Q: What does r²SCAN+rVV10 give for Ra3BiBO3 (P63/mmc)?
A: The ρ_calc is 7.31 g/cm3 and the E_coh is 5.21 eV atom⁻¹.

Task: estimate the DFT (r2SCAN) result for TlZn25PS25 (R3).
Answer: ρ_calc 4.29 g/cm3, energy above the convex hull of competing phases 25 meV/atom and E_coh 3.16 eV atom⁻¹

Task: estimate the DFT-PBE result for the Ca-Sc-Rh compound CaScRh2 (Fm-3m).
Answer: ρ_calc 6.65 g/cm3, energy above the convex hull of competing phases 86 meV/atom, E_coh 4.97 eV atom⁻¹ and electronic DOS g(EF) 0.35 per eV per atom

Q: What does DFT (r2SCAN) give for LaRu2Ge2 (I4/mmm)?
A: The ρ_calc is 8.58 g/cm3, the energy above the convex hull of competing phases is -129 meV/atom, the E_coh is 5.59 eV atom⁻¹ and the electronic DOS g(EF) is 0.38 per eV per atom.